Calculated properties

When Si substituting for Ir in MoIr3 (P63/mmc) (1 in 18) is calculated with SCAN+rVV10, the density of states within about 0.4 eV of the Fermi level is 0.613 states/eV per atom.
We ran DFT-PBEsol on v_O^{×} in SrRuAlO6 (P312, no. 149) (27-atom cell, from the pure elements) and found that its formation energy is 0.90 eV.
We ran r²SCAN+rVV10 on the (0 0 1) surface plane of CoSn4 (I41/acd, no. 142) (17.3 Å film) and found that its work function is 4.54 eV.
We ran r²SCAN+D3(BJ)+SOC on Cd_Zn in HfPdZn4 (P6/mmm, no. 191) (1 in 24) (remark: doubtful: it includes the strain energy of another functional's geometry) and found that its substitution energy is 0.63 eV.